Computed values

* Rh⁻ production from gas-phase RhCl by electron attachment with Cl atom loss: r2SCAN-D4//ωB97X-D3(BJ) (remark: not checked against measurements; an atom's spin-orbit lowering may be too small) thermochemical threshold at 0 K 2.56 eV
* gas-phase dissociative ionization e⁻ + Si(OMe)2(OEt) → Si(OMe)2⁺ + OEt + 2 e⁻: PBE0-D3(BJ)//ωB97X-D3(BJ) (remark: not checked against measurements; a structure keeps a stray imaginary mode) thermochemical threshold at 0 K 11.16 eV
* the gas-phase dissociative ionization e⁻ + AlCl2(NHMe) → AlCl2 + NHMe⁺ (rearranged) + 2 e⁻: CCSD(T)//ωB97X-D3(BJ) (remark: not checked against measurements) thermochemical threshold at 0 K 10.28 eV
* dissociative (e,2e) reaction of gas-phase CuCl(PF3) leading to neutral Cu(PF3) and the Cl⁺ ion: PBE0-D3(BJ)//ωB97X-D3(BJ) (remark: not checked against measurements) thermochemical threshold at 0 K 17.88 eV
* gas-phase dissociative ionization e⁻ + MoCp2(NH2)2 → MoCp2(NH2) + NH2⁺ + 2 e⁻: r2SCAN-D4//ωB97X-D3(BJ) (remark: not checked against measurements) thermochemical threshold at 0 K 13.09 eV
* gas-phase ion-pair formation e⁻ + Si(OMe)3(OAc) → Si(OMe)3⁺ + OAc⁻ + e⁻: ωB97M-V//ωB97X-D3(BJ) (remark: not checked against measurements) thermochemical threshold at 0 K 8.27 eV
* electron-impact ion-pair formation from gas-phase CH2FCl giving CHFCl⁺ and H⁻: PBE0-D3(BJ)//ωB97X-D3(BJ) (remark: not checked against measurements) thermochemical threshold at 0 K 11.92 eV
* the gas-phase dissociative electron attachment e⁻ + MoOF3 → MoOF2⁻ + F: r2SCAN-D4//ωB97X-D3(BJ) (remark: not checked against measurements) thermochemical threshold at 0 K 3.33 eV
* the gas-phase dissociative ionization e⁻ + SnH2F → SnH2 + F⁺ + 2 e⁻: r2SCAN-D4//ωB97X-D3(BJ) (remark: not checked against measurements) thermochemical threshold at 0 K 21.59 eV
* gas-phase ion-pair formation e⁻ + InH2(NEt2) → InH(NEt2)⁺ + H⁻ + e⁻: r2SCAN-D4//ωB97X-D3(BJ) (remark: not checked against measurements) thermochemical threshold at 0 K 8.25 eV
* the gas-phase ion-pair formation e⁻ + EtCp → C5H4⁻ (SMILES [C]1C=CC=C1) + C2H5⁺ + e⁻, parent molecule: ethylcyclopentadienyl radical: CCSD(T)//ωB97X-D3(BJ) (remark: not checked against measurements) thermochemical threshold at 0 K 10.76 eV
* gas-phase dissociative electron attachment e⁻ + HNMe2 → NHMe⁻ + CH3, parent molecule: dimethylamine: B2GP-PLYP-D3(BJ)//ωB97X-D3(BJ) (remark: not checked against measurements) thermochemical threshold at 0 K 2.98 eV